DFT results

## WN (space group P63mc), (11-20) surface, 8.7 Å film
PET-MAD-S 1.6 (machine-learned potential) results
surface energy: 1.5 J/m2

## Al3As5Ga2 (space group Cm, No. 8)
DFT (LDA) results
remark: doubtful: it includes the strain energy of another functional's geometry
formation energy: -0.4 eV/atom

## AlBN2(11-20) surface (space group P3m1, No. 156), d_slab = 5.7 Å
r2SCAN+rVV10 results
electron affinity: 2.5 eV

## Zn2SiO4 (zinc silicate) (space group Pbam, No. 55), (010) surface, d_slab = 9.4 Å
MACE-MPA-0 (machine-learned potential) results
surface energy: 0.8 J/m2